DFT results

Q: What does vdW-DF-cx give for 2H-MoTe2 (P63/mmc)?
A: The lowest optical phonon at the zone centre (negative if imaginary) is 32.11 cm⁻¹.

Task: estimate the DFT-r2SCAN result for La₂PdSi₃ (#25) (+3% isotropic strain within the (001) plane).
Answer: lowest optical phonon at the zone centre (negative if imaginary) 80.99 cm⁻¹